DFT results

I4/mmm Ba3In2O6(001) on P42/mnm GeO2(100) | r2SCAN+rVV10 | work of separation (WoS) 1.00 J/m2 | shortest film–substrate distance 1.84 Å | interface dipole Δ -3.96 eV
Pnma GdGaO3(001)/P-4m2 Si3Ge(112) [diamond structure (110)] stack | r2SCAN+rVV10 with HSE06 band edges (remark: 4f levels left out) | hole barrier from GdGaO3 into Si3Ge -3.97 eV | electron barrier from Si3Ge into GdGaO3 1.03 eV